Computed values

Task: estimate the r2SCAN+D3(BJ)-ATM result for a neutral niobium vacancy (VNb) in a sheet of Sn2NbS6 (36-atom host supercell).
Answer: DOS near EF (about ±0.4 eV) 0.394 states/eV per atom

Q: What does r2SCAN meta-GGA give for a gallium substitutional on cobalt (GaCo) (site 1 of 2) in Al4CuCo2Ru [P4/mmm] (1 out of 8)?
A: The DOS near EF (about ±0.4 eV) is 0.356 states/eV per atom.

Task: estimate the WC result for Hf substituting for Nb (8-fold site) in Nb5Si3 [P63/mcm] (10% Hf).
Answer: DOS near EF (about ±0.4 eV) 0.756 states/eV per atom

Task: estimate the r2SCAN+SOC result for a silver substitutional on hafnium (AgHf) in Ni2HfSi2 [I4/mmm] (1 out of 5).
Answer: DOS near EF (about ±0.4 eV) 0.515 states/eV per atom